ZnBe15O16 [P3m1]
functional: DFT-r2SCAN
magnetic moment: 0.00 μB per atom

MgSn(BO3)2 [R-3]
functional: DFT-r2SCAN
magnetic moment: 0.00 μB per atom

LaYScAlO6 [P21]
functional: DFT-HSE06
magnetic moment: 0.00 μB per atom

Fe3Ni2Cu3 [P4/mmm]
functional: DFT-r2SCAN
remark: the magnetic order is undecided
magnetic moment: 1.26 μB per atom

Ru2B [P63/mmc]
functional: DFT-r2SCAN
magnetic moment: 0.00 μB per atom

PtZn4 [Cm]
functional: DFT-r2SCAN
magnetic moment: 0.00 μB per atom

Mg15Ti2O14NF4 [P2/m]
functional: DFT-r2SCAN
magnetic moment: 0.00 μB per atom

La3Rh9SiB5 [P-62m]
functional: DFT (LDA)
magnetic moment: 0.00 μB per atom

Ca3Mg6Si5 [P4mm]
functional: DFT-r2SCAN
magnetic moment: 0.00 μB per atom

tantalum disilicide (TaSi2) [Cccm]
functional: DFT-r2SCAN
magnetic moment: 0.00 μB per atom

Hf2TlC MAX phase
functional: DFT-r2SCAN
magnetic moment: 0.00 μB per atom

Zr3S4 [Pm-3m]
functional: DFT-r2SCAN
magnetic moment: 0.00 μB per atom

ScMgPt2 [P4/mmm]
functional: r²SCAN+rVV10
magnetic moment: 0.00 μB per atom

beta-molybdenum digermanide
functional: DFT-PBEsol
magnetic moment: 0.00 μB per atom

ZnMnO3 [R3c]
functional: DFT-r2SCAN
magnetic moment: 0.00 μB per atom

ReMn2 [P63/mmc]
functional: DFT-r2SCAN
magnetic moment: 0.00 μB per atom

Mg2PbN [R-3m]
functional: DFT-r2SCAN
magnetic moment: 0.00 μB per atom

Mn4GeSi3 [R3]
functional: DFT-r2SCAN
magnetic moment: 1.03 μB per atom

Lu3NiC4 [Immm]
functional: DFT-r2SCAN
magnetic moment: 0.00 μB per atom

MgInGaSnP4 [I-4]
functional: DFT-HSE06
magnetic moment: 0.00 μB per atom

Dy3O4F [R-3m]
functional: DFT-r2SCAN
remark: 4f moments left out
magnetic moment: 0.00 μB per atom

Fe8Co3Ga [P4/mmm]
functional: DFT-r2SCAN
magnetic moment: 2.27 μB per atom

ZnHf2Zr3Ta2O16 [P1]
functional: DFT-r2SCAN
magnetic moment: 0.00 μB per atom

hexagonal gallium telluride
functional: HSE06+D3
magnetic moment: 0.00 μB per atom

ZrMo2N4 [Pnnm]
functional: DFT-r2SCAN
magnetic moment: 0.00 μB per atom

Tl3VSe4 [I-43m]
functional: DFT-r2SCAN
magnetic moment: 0.00 μB per atom

MgNbO3 [R-3]
functional: DFT-r2SCAN
magnetic moment: 0.00 μB per atom

TaOsAs [Pnma]
functional: r²SCAN+rVV10
magnetic moment: 0.00 μB per atom

Hf3N4H [P4mm]
functional: DFT-r2SCAN
magnetic moment: 0.00 μB per atom

TmMg7Pd8Sn8 [F-43m]
functional: DFT-r2SCAN
remark: 4f moments left out
magnetic moment: 0.00 μB per atom

KNaBa2Mg2Ga2Se8 [P-4]
functional: DFT-r2SCAN
magnetic moment: 0.00 μB per atom

ZnSc15N16 [Im-3m]
functional: DFT-r2SCAN
magnetic moment: 0.00 μB per atom